Computed values

Compound  Case  Theory  Remark  Arrhenius activation energy of molecular desorption at 250 °C [eV]  log10 k_des (k_des in s⁻¹) for desorption of the intact molecule at 150 °C  log10 k_des (k_des in s⁻¹) for desorption of the intact molecule at 250 °C
amorphous SiO2 film surface with an areal OH density of 4.1/nm²  Mo(CO)6 adsorbed on a full inhibitor layer of acetic acid (bound by AcOH + OH* → C2H3O2* + H2O; 3.4 per nm²), less one molecule per cell,, cell footprint 1.45 nm²  transition-state theory on rev-vdW-DF2//r2SCAN+rVV10  not checked against measurements; one patch of a glass that a learned potential made; the slab has a lower form; with estimated vibrations  0.40  11.7  12.6